crystal, space group, functional, hole mass (harmonic mean over directions) [m_e]
Zn₅S₄Te, I4̄m2, DFT-PBEsol, 0.452